First-principles data

* aqueous conversion of [FeF(OH)(H2O)4]⁺ (octahedral, sextet) to [FeF(OH)(H2O)3]⁺ (trigonal bipyramidal, sextet), balanced by liquid water: PBE0-D3(BJ)/SMD//B3LYP-D4 with no outer waters (remark: not checked against measurements) standard Gibbs energy difference (products − reactants) at 25 °C 15.5 kJ/mol
* gas-phase dissociative electron attachment e⁻ + SnMeCl3 → SnMeCl2 + Cl⁻: B2GP-PLYP-D3(BJ)//ωB97X-D3(BJ) (remark: not checked against measurements) thermochemical threshold at 0 K 0.22 eV
* P impurity at the (10-12) symmetric tilt boundary with [1-210] tilt axis in hexagonal close-packed Ru, one solute atom per 0.69 nm²: RPBE (remark: only its sign in r2SCAN was checked against measurements) Rice-Wang ΔW_sep per solute, no solute migration to a better surface site after cleavage (< 0 embrittling) -0.14 eV
* amorphous InGaZnO4 of low density (4.75 g/cm³), O atom (bonded to 1 In and 2 Ga; 3.68 Å from the defect) at an O vacancy (charge 0; the missing O was bonded to 2 In and 1 Zn; nearest metals Zn at 1.6 Å, In at 1.9 Å, In at 2.5 Å, Ga at 3.0 Å and Ga at 3.5 Å): LAK on r2SCAN geometries (remark: such values missed their lab check; a learned potential made the glass) ¹⁷O NMR quadrupolar coupling parameter C_Q 5.24 MHz
* polar Pca2₁ Hf0.5Zr0.5O2 with cation-site fractions of 12.5% In and 12.5% Nb, stress-free, one quasi-random Hf12Zr12In4Nb4O64 cell, uniform polarization reversal with the polar and spacer layers swapping roles: r2SCAN+rVV10 (remark: another path to the same state is lower) V/N_cation at the transition state 35.37 Å³, calculated Eg (at the transition state) 3.9 eV
* OH-terminated amorphous SiO2 (4.1 OH nm⁻²), reaction C5H13O2Si* + H* → C3H8 + C2H6O2Si* at a full inhibitor layer of trimethoxy(propyl)silane (bound by Si(nPr)(OMe)3 + H* → SiC5H13O2* + CH4O; 2.8 per nm²), 1.45 nm² cell: transition-state theory on r2SCAN+rVV10 (remark: this method missed its lab check on layers' densities and losses; a higher saddle may lie on the way; one patch of a glass that a learned potential made; the slab has a lower form) Arrhenius parameter Ea for the forward rate constant at 250 °C 2.50 eV, log10 A_fwd (pre-exponential in s⁻¹, T = 250 °C) 12.6, log10 k_fwd (k_fwd in s⁻¹) at 250 °C -11.5, log10(k_rev/s⁻¹) at 250 °C -20.7
* clean Mo(110), reaction BuCN → C5H8N* + H* (by C-H scission; BuCN = pentanenitrile), 1.12 nm² cell, gas at 10 Pa: transition-state theory on r2SCAN+rVV10 (remark: this method missed its lab check on sticking probabilities; assumes that the H is carried off) log10(r_net / s⁻¹) per site at 150 °C, competing reactions neglected 4.2, log10(r_net / s⁻¹) per site at 250 °C, competing reactions neglected 4.4, log10(r_net / s⁻¹) per site at 350 °C, competing reactions neglected 4.4, log10(r_net / s⁻¹) per site at 450 °C, competing reactions neglected 4.3
* beta-trisilicon tetranitride, carbon on the silicon site paired with a silicon vacancy, charge 0, spin 1, about C1 symmetry, nucleus: Si with 4 N at 1.72 to 1.74 Å, 1.72 Å from the atom with the most spin: hybrid DFT (HSE06) (remark: the ground state is unsure; the isotropic part lacks core polarization) ²⁹Si isotropic hyperfine coupling constant 14.5 MHz, ²⁹Si anisotropic hyperfine parameter b (with A∥ = a + 2b) -0.72 MHz
* SiClI2* → SiClI* + I* on the Si-terminated C54-TiSi2(111) surface: harmonic transition-state theory on RPBE//rev-vdW-DF2 log10 of the forward rate constant in s⁻¹ at 200 °C 11.9, log10 of the forward rate constant in s⁻¹ at 300 °C 12.0, log10 of the forward rate constant in s⁻¹ at 400 °C 12.1, base-10 logarithm of the per-site reverse rate constant in s⁻¹ at 300 °C and unit coverages 10.0
* SiMe4 adsorbed on bare AlN(10-10), coverage 1.08 per nm², intact: r2SCAN+rVV10 (remark: at best metastable, as a reacted form is lower in r2SCAN+rVV10) shortest C-Al bond length between adsorbate and surface 2.53 angstrom, largest C-H bond length change, adsorbed minus free molecule 0.019 angstrom, largest Si-C bond length change, adsorbed minus free molecule -0.012 angstrom
* H/Si(100)-(2×1) at 1 ML coverage (one H on each dimerized Si), band of the rock of CH2 bonded to C and Si (mixed with the symmetric Si-O stretch of O bonded to C and Si; 2 modes per cell) at the reacting site after the step Si-H* + Si(nPr)(OMe)3 → Si-Si(nPr)(OMe)2* + MeOH, 1.2 nm² cell: r2SCAN+rVV10 (remark: the product may have lower forms) band composition (share of the assigned motion) 37 %
* ZrSiO4 (zirconium(IV) silicate) (I4_1/amd), hydrogen on the oxygen site: DFT (r2SCAN) Bader charge of the H atom in charge state +1 -0.73 e, Bader charge of the H atom in charge state -1 -0.51 e
* beta-zirconium monosilicide (Cmcm), r2SCAN structure, axes c < a < b: r2SCAN + Boltzmann transport with a constant mean free path (remark: not checked against measurements) three-axis-averaged transverse orbital Δρ/ρ(0) at Bℓ = 100 T nm (ℓ the mean free path) 2.2 %, three-axis-averaged transverse orbital Δρ/ρ(0) at Bℓ = 1000 T nm (ℓ the mean free path) 60 %, orbital LMR at B × MFP = 100 T nm (mean of three axes) 1.5 %, orbital LMR at B × MFP = 1000 T nm (mean of three axes) 25 %
* aqueous acid–base equilibrium [MoO2(C2O4)(H2O)2] ⇌ H⁺ + [MoO2(C2O4)(OH)(H2O)]⁻, ligand, in any protonation state: oxalate: DLPNO-CCSD(T)/CBS//B3LYP-D4 plus ωB97M-V/SMD solvation with no outer waters and a literature proton hydration energy (remark: the same calculation in ωB97M-V/SMD missed its lab check; the method's mean absolute error on like measurements is 4.4 log units) ionisation constant pKa at 25 °C -4.3
* porous organosilicate glass (SiCOH) with a CH3:Si ratio of 2:3 (Si27C18O45H54 model), reaction Si-CH3 + H2 → Si-H + CH4 of one molecule with one Si-CH3 bond, at one 1.84 Å bond picked as typical, with the attacked Si bonded to 3 O and 1 C, and the leaving C to 3 H and 1 Si at angles of 111°, 111° and 112° to the bond: r2SCAN+rVV10 (remark: barely checked against measurements; the glass is a bond-switching model; other bonds change too; probably about 0.2 eV too low, to judge by coupled cluster on molecules) ΔE‡ (relative to the separated gas molecule and glass) 2.92 eV, ΔE‡ relative to the molecule's lowest minimum beside the bond 2.96 eV
* hydroxyl-covered monoclinic HfO2(001) with a bridging OH density of 7.6 × 10¹⁴ cm⁻², N atom (in C9H24HfN3; bonded to 2 C and Hf, and to Hf of the surface) of the adsorbed product of the step O-H* + Hf(NEtMe)4 → O-Hf(NEtMe)3* + HNEtMe, coverage 0.95 per nm²: PBEsol ΔSCF on r2SCAN+rVV10 geometries (remark: not checked against measurements; the product may have lower forms) N 1s core-level shift relative to N bonded to 2 C and one Hf in gas-phase Hf(NEtMe)4 -0.07 eV